Computed values

- monoclinic NaLaNiWO6 (P21/m), Mn at the Na position, on 1 of 4 sublattice sites: r²SCAN unit cell dimension a 5.495 Å, b 5.507 Å, lattice constant c 7.804 Å, average nearest-neighbor distance at the 7-coordinate dopant site 2.448 Å, relative variation of the volume per atom -0.284 %
- trigonal Zr3SSe4Te (P3m1): r2SCAN+rVV10 (remark: doubtful: the average over energy may be far from the value at the Fermi level itself, and can even change the other way) density of states N(E) averaged over approximately EF ± 0.4 eV 0.155 states/eV per atom
- trigonal Co2AuCu3Sn6(11-20) (P312), slab thickness = 10.6 Å: AM05 (remark: doubtful: it includes the strain energy of another functional's geometry) surface energy 1.2 J/m^2
- trigonal Hf2Ni3CuAl2(11-20) (P3m1), slab thickness = 10.2 Å: r2SCAN+rVV10 density of states N(E) averaged over approximately EF ± 0.2 eV 0.635 states/eV per atom
- tetragonal Ta4Rh5In(1 0 1) (P4/mmm), slab thickness = 8.5 Å: GGA-PBEsol density of states N(E) averaged over approximately EF ± 0.2 eV 0.869 states/eV per atom
- tetragonal Mg2ZnO3 (P42/mmc), Li at the Zn position, on 1 of 4 sublattice sites: r²SCAN theoretical largest energy gap near the Fermi level 2.653 eV, theoretical HOMO-LUMO gap 0.000 eV
- 1T-SiTe2, Sb at the Te position, on 1 of 36 sublattice sites: rVV10 (remark: doubtful) energy of substitution 0.5 eV
- monoclinic MgGaSnN3 (Cc), neutral Sn monovacancy, cell size N_atoms = 36: HSE06 (remark: doubtful) theoretical largest energy gap near the Fermi level 1.085 eV
- TaCo2Al (Fm-3m), Mo substituting for Ta, 1 in 8: GGA-PBEsol density of states N(E) averaged over approximately EF ± 0.4 eV 0.587 states/eV per atom, DOS spin polarization near EF -9.39 %, net spin magnetic moment per cell 16.37 μ_B, max. atomic spin moment ms 1.058 μ_B
- rhombohedral Pt2AuSn4(0001) (R-3m), slab thickness = 9.2 Å: r2SCAN+rVV10+SOC theoretical electronic band gap 0.0 eV
- orthorhombic Al5NP3As(0 1 0) (Imm2), slab thickness = 5.7 Å: r²SCAN ionization potential 5.1 eV
- Mg3Ga2Si3N8 (P-4), neutral Ga vacancy (site 1 of 2), 32-atom cell: r²SCAN average outward breathing displacement of the defect's nearest neighbours 0.196 Å, largest atomic shift in the host crystal 0.199 Å